Relaxed structures from a DFT study of Fe on Ga's site at the Sb core of the 30° Shockley partial in GaSb (F-43m)

They can include metastable forms and reference structures, such as a clean host or a free molecule. Learned potentials proposed many of the starting structures, and made any amorphous part.

The defect in the dipole's cell (FeGa287Sb288, charge -1, net moment 4 μB), relaxed in r2SCAN:
576
Lattice="23.1983 -21.2788 1.0439 21.9976 21.2788 -0.9209 0 0 17.3492" pbc="T T T"
Sb 13.516 10.178 -0.386
Ga 31.076 11.073 -0.314
Sb 18.605 6.637 -0.197
Sb 26.13 6.624 -0.164
Ga 21.114 7.511 -0.163
Ga 28.625 7.507 -0.223
Sb 21.085 10.165 -0.176
Sb 28.593 10.158 -0.228
Ga 23.591 11.045 -0.171
Ga 16.041 11.053 -0.248
Sb 16.07 13.717 -0.219
Ga 26.09 14.585 -0.165
Sb 23.707 3.084 -0.078
Ga 18.667 3.983 -0.126
Ga 26.2 3.972 -0.106
Sb 23.592 13.698 -0.133
Ga 18.593 14.595 -0.144
Sb 26.117 17.233 -0.088
Sb 18.659 17.253 -0.055
Ga 16.46 0.449 0.049
Ga 21.183 18.153 -0.026
Sb 14.021 -0.478 0.128
Ga 23.826 0.432 0.051
Ga 14.027 -3.138 0.292
Ga 29.064 -3.096 0.265
Sb 31.692 -7.504 0.435
Sb 34.227 -3.876 0.434
Ga 11.607 -6.815 0.494
Ga 34.21 -6.563 0.536
Sb 11.62 -4.205 0.499
Sb 9.078 -7.577 0.639
Ga 6.598 -3.129 0.742
Ga 36.774 -3.036 0.93
Sb 6.708 -0.492 0.989
Ga 4.273 0.439 1.045
Sb 44.597 -0.46 1.184
Ga 42.124 0.445 1.248
Sb 4.594 3.091 1.322
Sb 36.935 -0.39 1.407
Ga 7.159 3.942 1.448
Sb 7.191 6.622 1.498
Ga 37.319 4.056 1.623
Sb 37.356 6.695 1.657
Ga 9.719 7.496 1.699
Sb 34.833 3.221 1.825
Ga 32.362 7.567 1.797
Sb 32.342 10.206 1.824
Ga 12.256 11.098 1.754
Sb 12.352 3.033 1.85
Ga 14.851 3.972 1.95
Sb 14.81 6.635 1.865
Sb 29.888 6.636 1.936
Sb 17.311 10.176 1.935
Ga 27.343 11.044 1.95
Sb 10.302 -0.611 1.963
Ga 29.948 3.981 2.005
Sb 22.374 6.625 2.015
Ga 17.326 7.516 1.956
Ga 24.876 7.507 2.006
Sb 24.844 10.16 1.994
Ga 19.827 11.054 1.99
Sb 19.841 13.712 2.029
Sb 27.337 13.694 1.983
Ga 22.352 14.598 2.046
Sb 32.519 -0.435 2.131
Sb 19.94 3.092 2.067
Sb 27.463 3.089 2.065
Ga 22.441 3.972 2.077
Sb 22.406 17.254 2.135
Ga 24.913 18.156 2.111
Sb 25.13 -0.454 2.21
Ga 12.7 0.403 2.231
Ga 20.091 0.442 2.24
Ga 27.621 0.435 2.167
Sb 17.604 -0.447 2.283
Sb 20.268 -18.168 2.385
Ga 22.775 -17.271 2.355
Sb 22.839 -14.614 2.433
Ga 25.353 -13.733 2.449
Ga 22.83 -6.642 2.44
Sb 22.768 -3.988 2.368
Ga 17.747 -3.101 2.39
Ga 25.271 -3.106 2.374
Ga 17.852 -13.708 2.495
Sb 17.854 -11.058 2.519
Sb 25.372 -11.072 2.477
Ga 20.353 -10.177 2.473
Ga 27.887 -10.189 2.525
Sb 20.329 -7.523 2.454
Sb 27.878 -7.529 2.495
Ga 15.311 -6.655 2.53
Sb 15.265 -4.002 2.473
Sb 30.352 -3.979 2.477
Ga 32.862 -3.053 2.53
Ga 30.393 -6.639 2.577
Ga 10.324 -3.197 2.582
Sb 32.943 -11.1 2.688
Ga 12.849 -10.215 2.658
Sb 12.832 -7.573 2.687
Sb 35.477 -7.5 2.74
Ga 34.81 0.707 2.66
Ga 7.828 -6.687 2.824
Sb 7.835 -4.05 2.875
Ga 38.01 -6.652 2.983
Fe 8.143 0.475 3.001
Sb 38.065 -3.991 3.071
Ga 40.615 -3.126 3.168
Sb 3.063 -0.457 3.22
Ga 0.592 0.45 3.285
Sb 40.889 -0.472 3.402
Ga 38.424 0.394 3.504
Sb 8.46 3.03 3.617
Sb 38.542 3.086 3.734
Ga 36.113 7.562 3.845
Ga 10.981 3.906 3.933
Sb 11.01 6.591 3.898
Ga 33.627 4.172 3.985
Sb 33.591 6.779 3.978
Ga 13.521 7.513 4.007
Sb 13.522 10.19 3.952
Ga 31.094 11.062 4.018
Sb 18.597 6.63 4.142
Ga 28.636 7.52 4.11
Sb 28.599 10.17 4.107
Ga 16.043 11.067 4.091
Sb 16.062 13.733 4.124
Sb 16.145 3.091 4.161
Sb 31.209 3.093 4.157
Ga 18.659 3.973 4.215
Ga 26.204 3.971 4.229
Sb 26.142 6.626 4.17
Ga 21.108 7.509 4.176
Sb 21.087 10.166 4.16
Ga 23.594 11.052 4.165
Sb 23.606 13.708 4.201
Ga 18.587 14.6 4.201
Ga 26.11 14.601 4.168
Sb 26.163 17.258 4.247
Ga 31.276 0.411 4.31
Sb 23.713 3.087 4.256
Sb 18.642 17.257 4.297
Ga 21.162 18.154 4.317
Sb 21.391 -0.45 4.394
Sb 28.806 -0.455 4.391
Ga 16.277 0.445 4.42
Ga 23.877 0.436 4.371
Sb 24.01 -18.165 4.516
Ga 26.54 -17.279 4.533
Ga 21.506 -3.103 4.527
Sb 13.776 -0.474 4.522
Ga 19.026 -17.273 4.572
Sb 19.087 -14.615 4.644
Sb 26.605 -14.617 4.62
Ga 21.589 -13.727 4.61
Sb 21.602 -11.069 4.639
Ga 24.109 -10.186 4.64
Sb 24.089 -7.529 4.619
Ga 26.599 -6.652 4.648
Ga 19.075 -6.643 4.624
Sb 19.015 -3.991 4.556
Sb 26.543 -3.996 4.567
Ga 13.997 -3.121 4.637
Ga 29.049 -3.1 4.608
Ga 29.128 -13.73 4.687
Sb 29.159 -11.064 4.707
Ga 16.606 -10.179 4.698
Sb 16.581 -7.53 4.684
Sb 14.12 -11.084 4.791
Ga 31.684 -10.18 4.828
Sb 31.698 -7.502 4.771
Ga 11.541 -6.633 4.835
Sb 11.505 -3.962 4.83
Sb 34.246 -3.878 4.768
Ga 34.219 -6.564 4.869
Sb 9.07 -7.57 4.971
Ga 6.663 -3.091 5.094
Ga 36.817 -3.079 5.245
Sb 6.92 -0.429 5.173
Ga 34.899 0.701 5.172
Ga 4.428 0.439 5.358
Sb 44.515 -0.457 5.554
Ga 42.038 0.447 5.635
Sb 4.61 3.107 5.646
Sb 37.182 -0.461 5.69
Ga 7.152 4.01 5.711
Sb 7.191 6.665 5.825
Ga 37.347 4.061 5.918
Sb 37.367 6.698 5.99
Ga 9.728 7.504 6.026
Sb 34.876 3.199 6.074
Ga 12.257 11.103 6.092
Sb 12.319 3.036 6.187
Sb 14.8 6.621 6.207
Ga 32.355 7.578 6.181
Sb 32.34 10.213 6.182
Ga 14.842 3.953 6.296
Ga 29.938 3.986 6.303
Sb 22.377 6.625 6.349
Sb 29.882 6.641 6.274
Ga 17.319 7.508 6.295
Ga 24.878 7.505 6.337
Sb 17.309 10.17 6.269
Sb 24.843 10.158 6.329
Ga 19.826 11.048 6.326
Ga 27.341 11.038 6.288
Sb 27.328 13.687 6.325
Sb 32.747 -0.377 6.411
Sb 19.946 3.092 6.401
Sb 27.456 3.089 6.405
Ga 22.446 3.972 6.413
Sb 19.846 13.706 6.361
Ga 22.357 14.596 6.378
Ga 24.92 18.16 6.431
Ga 20.117 0.442 6.534
Ga 27.573 0.435 6.55
Sb 22.412 17.253 6.461
Sb 17.637 -0.454 6.55
Sb 25.095 -0.458 6.576
Sb 20.252 -18.166 6.727
Ga 22.763 -17.269 6.694
Sb 22.765 -3.99 6.711
Ga 17.751 -3.106 6.713
Ga 25.266 -3.109 6.715
Ga 12.552 0.424 6.743
Sb 22.833 -14.611 6.772
Ga 17.859 -13.705 6.827
Ga 25.347 -13.723 6.784
Sb 25.373 -11.064 6.813
Ga 20.355 -10.176 6.813
Sb 20.327 -7.524 6.797
Sb 27.888 -7.518 6.832
Ga 22.828 -6.644 6.781
Sb 15.271 -4.01 6.79
Sb 30.376 -3.957 6.808
Sb 17.857 -11.056 6.858
Ga 27.89 -10.18 6.864
Sb 12.834 -7.576 6.945
Ga 15.318 -6.662 6.855
Ga 30.407 -6.623 6.91
Ga 32.89 -3.014 6.852
Sb 32.946 -11.094 7.026
Ga 12.849 -10.216 6.956
Sb 35.473 -7.496 7.083
Ga 10.303 -3.245 7.12
Ga 7.819 -6.71 7.162
Sb 7.812 -4.07 7.241
Ga 38.003 -6.647 7.334
Sb 38.046 -3.983 7.439
Ga 40.59 -3.114 7.519
Sb 3.095 -0.449 7.488
Ga 7.893 0.471 7.489
Ga 0.626 0.456 7.572
Sb 10.267 -0.654 7.738
Sb 40.768 -0.45 7.797
Ga 38.282 0.484 7.942
Sb 8.387 3.082 7.904
Sb 38.513 3.143 8.086
Sb 10.984 6.578 8.239
Ga 36.112 7.566 8.178
Ga 10.969 3.888 8.276
Ga 33.643 4.008 8.296
Sb 33.628 6.665 8.302
Ga 13.506 7.501 8.344
Sb 13.516 10.18 8.288
Sb 28.593 10.157 8.446
Ga 16.042 11.054 8.426
Ga 31.076 11.071 8.357
Sb 16.169 3.088 8.496
Sb 31.176 3.121 8.483
Ga 18.67 3.983 8.549
Sb 18.606 6.637 8.478
Sb 26.13 6.624 8.51
Ga 21.116 7.512 8.512
Ga 28.625 7.506 8.451
Sb 21.088 10.167 8.498
Ga 23.594 11.049 8.503
Sb 16.07 13.719 8.456
Sb 23.595 13.704 8.541
Ga 18.593 14.596 8.531
Ga 26.095 14.592 8.508
Ga 31.404 0.478 8.554
Sb 23.708 3.084 8.595
Ga 26.201 3.972 8.568
Sb 26.121 17.246 8.586
Sb 18.658 17.254 8.62
Ga 21.181 18.154 8.648
Sb 21.338 -0.452 8.742
Sb 28.912 -0.446 8.688
Ga 16.453 0.448 8.725
Ga 23.827 0.431 8.724
Sb 24.016 -18.161 8.844
Sb 14.008 -0.48 8.805
Ga 19.022 -17.269 8.918
Ga 26.541 -17.265 8.854
Ga 21.586 -13.726 8.95
Sb 19.001 -3.989 8.895
Sb 26.554 -3.987 8.902
Ga 21.494 -3.104 8.865
Ga 29.064 -3.096 8.939
Sb 19.082 -14.611 8.985
Sb 26.604 -14.607 8.951
Ga 29.128 -13.726 9.028
Sb 21.606 -11.068 8.977
Sb 29.158 -11.061 9.049
Ga 16.595 -10.185 9.036
Ga 24.113 -10.184 8.979
Sb 16.567 -7.534 9.024
Sb 24.098 -7.527 8.956
Ga 19.061 -6.643 8.963
Ga 26.608 -6.644 8.984
Ga 14.032 -3.142 8.968
Sb 14.097 -11.064 9.125
Sb 31.692 -7.5 9.111
Sb 34.227 -3.875 9.109
Ga 31.683 -10.178 9.166
Ga 11.609 -6.821 9.165
Ga 34.21 -6.561 9.211
Sb 11.622 -4.208 9.164
Sb 9.077 -7.576 9.306
Ga 6.611 -3.127 9.438
Ga 36.774 -3.035 9.604
Sb 6.646 -0.452 9.623
Ga 4.209 0.476 9.728
Sb 44.59 -0.458 9.861
Ga 42.118 0.446 9.925
Sb 4.568 3.119 9.989
Sb 36.935 -0.389 10.082
Ga 7.127 3.983 10.067
Sb 7.18 6.647 10.167
Ga 37.319 4.056 10.297
Sb 37.357 6.695 10.331
Ga 9.717 7.497 10.371
Ga 12.255 11.097 10.429
Sb 12.357 3.044 10.508
Sb 34.833 3.221 10.5
Sb 14.81 6.634 10.538
Ga 32.363 7.564 10.469
Sb 32.343 10.202 10.494
Ga 14.863 3.973 10.624
Sb 29.888 6.635 10.61
Ga 17.328 7.516 10.631
Sb 17.311 10.176 10.609
Ga 27.343 11.039 10.623
Sb 10.359 -0.672 10.667
Sb 19.942 3.091 10.741
Sb 27.463 3.088 10.739
Ga 29.948 3.98 10.679
Sb 22.375 6.625 10.69
Ga 24.876 7.505 10.68
Sb 24.844 10.158 10.668
Ga 19.827 11.053 10.664
Sb 19.841 13.711 10.703
Sb 27.333 13.689 10.656
Ga 22.352 14.597 10.721
Sb 32.519 -0.434 10.806
Ga 27.622 0.434 10.841
Ga 22.443 3.971 10.752
Sb 22.402 17.253 10.81
Ga 24.91 18.151 10.786
Sb 25.131 -0.455 10.883
Ga 12.731 0.433 10.924
Ga 20.095 0.442 10.911
Ga 22.771 -17.268 11.028
Sb 22.769 -3.989 11.043
Ga 25.271 -3.107 11.049
Sb 17.609 -0.45 10.953
Sb 20.266 -18.167 11.06
Sb 22.836 -14.612 11.109
Ga 25.349 -13.728 11.124
Ga 20.354 -10.178 11.148
Sb 20.329 -7.525 11.128
Ga 22.831 -6.643 11.115
Sb 15.271 -4.008 11.146
Ga 17.752 -3.104 11.063
Ga 17.852 -13.709 11.169
Sb 17.855 -11.059 11.193
Sb 25.371 -11.069 11.153
Ga 27.885 -10.185 11.205
Sb 27.877 -7.526 11.173
Ga 15.315 -6.661 11.203
Sb 30.352 -3.978 11.153
Ga 32.862 -3.052 11.205
Ga 12.852 -10.221 11.329
Ga 30.393 -6.638 11.253
Ga 10.336 -3.262 11.275
Ga 34.81 0.708 11.334
Sb 32.941 -11.099 11.364
Sb 12.836 -7.58 11.356
Sb 35.476 -7.501 11.415
Ga 7.828 -6.712 11.496
Sb 7.84 -4.071 11.552
Ga 38.009 -6.653 11.658
Sb 38.064 -3.992 11.746
Ga 8.105 0.446 11.68
Ga 40.613 -3.127 11.843
Sb 3.045 -0.46 11.901
Ga 0.574 0.452 11.966
Sb 40.886 -0.472 12.079
Ga 38.421 0.395 12.18
Sb 8.432 3.062 12.225
Sb 38.541 3.087 12.409
Ga 36.113 7.561 12.52
Ga 11 3.878 12.607
Sb 10.994 6.571 12.573
Sb 13.516 10.179 12.627
Ga 33.627 4.173 12.66
Sb 33.591 6.78 12.653
Ga 13.513 7.498 12.682
Ga 31.096 11.051 12.69
Sb 16.15 3.089 12.836
Sb 31.209 3.093 12.832
Sb 18.598 6.629 12.816
Sb 26.142 6.624 12.844
Ga 28.636 7.518 12.785
Sb 21.087 10.165 12.834
Sb 28.599 10.167 12.781
Ga 23.594 11.049 12.84
Ga 16.038 11.06 12.766
Sb 16.059 13.727 12.798
Ga 26.11 14.594 12.845
Sb 23.713 3.087 12.93
Ga 18.663 3.973 12.889
Ga 26.204 3.97 12.904
Ga 21.109 7.508 12.85
Sb 23.605 13.706 12.876
Ga 18.584 14.596 12.876
Sb 26.158 17.251 12.922
Ga 23.879 0.436 13.045
Ga 31.275 0.411 12.985
Sb 18.638 17.254 12.971
Ga 21.158 18.151 12.993
Sb 21.394 -0.451 13.066
Sb 28.805 -0.454 13.066
Ga 16.294 0.443 13.093
Sb 24.002 -18.163 13.192
Ga 19.026 -17.273 13.249
Ga 26.528 -17.268 13.214
Sb 19.017 -3.992 13.231
Sb 26.542 -3.995 13.243
Ga 21.508 -3.103 13.201
Sb 13.797 -0.479 13.2
Sb 19.086 -14.614 13.32
Sb 26.599 -14.61 13.298
Ga 21.588 -13.727 13.287
Sb 21.601 -11.068 13.316
Ga 24.108 -10.186 13.318
Sb 24.089 -7.53 13.295
Ga 26.599 -6.651 13.326
Ga 19.076 -6.645 13.298
Ga 14.008 -3.128 13.309
Ga 29.048 -3.099 13.284
Ga 29.125 -13.732 13.371
Sb 29.158 -11.065 13.386
Ga 16.606 -10.181 13.372
Sb 16.583 -7.532 13.359
Sb 31.697 -7.503 13.447
Sb 34.245 -3.879 13.443
Sb 14.12 -11.085 13.466
Ga 31.683 -10.182 13.506
Ga 11.551 -6.656 13.51
Ga 34.218 -6.566 13.545
Sb 11.523 -3.99 13.517
Sb 9.076 -7.582 13.643
Ga 6.671 -3.146 13.772
Ga 34.898 0.702 13.848
Ga 36.816 -3.079 13.921
Sb 6.913 -0.483 13.892
Ga 4.415 0.441 14.02
Sb 44.508 -0.46 14.234
Ga 42.033 0.448 14.312
Sb 4.601 3.101 14.32
Sb 37.18 -0.461 14.366
Ga 7.149 3.963 14.404
Sb 7.194 6.633 14.495
Ga 37.346 4.062 14.594
Sb 34.875 3.2 14.749
Sb 37.365 6.699 14.666
Ga 9.725 7.491 14.707
Ga 12.254 11.097 14.767
Sb 12.321 3.023 14.869
Sb 14.798 6.618 14.882
Sb 29.881 6.641 14.95
Ga 32.355 7.577 14.856
Sb 17.307 10.168 14.943
Sb 32.34 10.213 14.859
Ga 14.842 3.95 14.97
Ga 29.938 3.986 14.978
Sb 22.377 6.625 15.024
Ga 17.318 7.506 14.969
Ga 24.878 7.503 15.012
Sb 24.842 10.155 15.004
Ga 19.825 11.046 15
Ga 27.341 11.034 14.963
Sb 19.844 13.704 15.036
Sb 27.328 13.681 15.002
Sb 32.746 -0.377 15.086
Sb 19.946 3.092 15.077
Sb 27.456 3.089 15.081
Ga 22.446 3.971 15.088
Ga 22.355 14.594 15.054
Sb 22.41 17.25 15.134
Ga 24.919 18.153 15.11
Sb 17.646 -0.454 15.226
Ga 20.124 0.442 15.208
Ga 27.572 0.435 15.225
Sb 25.094 -0.457 15.251
Sb 20.252 -18.166 15.404
Ga 22.764 -17.269 15.376
Sb 22.832 -14.612 15.45
Sb 22.765 -3.989 15.387
Ga 17.753 -3.107 15.388
Ga 25.265 -3.108 15.39
Ga 12.566 0.41 15.411
Ga 17.858 -13.704 15.503
Ga 25.346 -13.725 15.468
Sb 17.856 -11.055 15.534
Sb 25.373 -11.065 15.491
Ga 20.354 -10.176 15.489
Ga 27.891 -10.184 15.544
Sb 20.326 -7.523 15.473
Sb 27.888 -7.521 15.508
Ga 15.32 -6.663 15.529
Ga 22.827 -6.643 15.457
Sb 15.274 -4.011 15.469
Sb 30.375 -3.957 15.483
Ga 32.89 -3.014 15.526
Ga 12.85 -10.22 15.633
Sb 12.838 -7.581 15.627
Ga 30.406 -6.623 15.585
Sb 32.943 -11.104 15.7
Sb 35.471 -7.501 15.757
Ga 7.825 -6.73 15.836
Ga 10.31 -3.26 15.791
Sb 7.823 -4.098 15.921
Ga 38.001 -6.649 16.009
Sb 38.045 -3.985 16.114
Ga 40.589 -3.115 16.194
Sb 3.108 -0.459 16.165
Ga 7.932 0.437 16.194
Ga 0.637 0.451 16.243
Sb 10.306 -0.677 16.389
Sb 40.765 -0.452 16.474
Ga 38.28 0.484 16.618
Sb 8.393 3.058 16.597
Sb 38.513 3.143 16.761
Sb 10.984 6.568 16.917
Ga 36.111 7.567 16.855
Ga 10.974 3.875 16.965
Ga 33.642 4.01 16.972
Sb 33.627 6.667 16.978
Ga 13.504 7.498 17.021
Ga 31.403 0.478 17.229
Sb 16.166 3.088 17.174
Sb 31.176 3.121 17.158
Sb 21.337 -0.45 17.42
Sb 28.911 -0.446 17.363
Sb 24.021 -18.166 17.522
Ga 21.493 -3.102 17.54
Ga 19.022 -17.268 17.594
Ga 26.552 -17.281 17.551
Sb 26.61 -14.62 17.628
Ga 21.585 -13.726 17.627
Sb 24.097 -7.526 17.631
Ga 19.06 -6.641 17.638
Sb 19 -3.987 17.572
Sb 26.553 -3.986 17.577
Sb 19.082 -14.61 17.661
Ga 29.138 -13.751 17.708
Sb 21.605 -11.067 17.653
Sb 29.162 -11.078 17.722
Ga 16.594 -10.183 17.712
Ga 24.112 -10.184 17.655
Sb 16.565 -7.531 17.701
Ga 26.607 -6.644 17.658
Sb 14.096 -11.063 17.805
Ga 31.682 -10.183 17.84
